- ordered Si0.5Ge0.5O2 [P1]: PBEsol static relative permittivity 5
- zinc-blende cadmium(II) telluride [F-43m], [001], [110] shear strain component = +1.12%: r2SCAN (remark: doubtful) static relative permittivity 11 [measured: unstrained CdTe (zincblende, F-43m): static permittivity = 10.2 (300 K)]
- ordered Mg0.25Zn0.25Cd0.5Te [Pm]: r2SCAN static relative permittivity 10
- scandium zinc rhodium oxide ScZnRhO4 [Imma], (100) in-plane biaxial strain of +1.5%: r2SCAN+D3(BJ) (remark: doubtful) static relative permittivity 13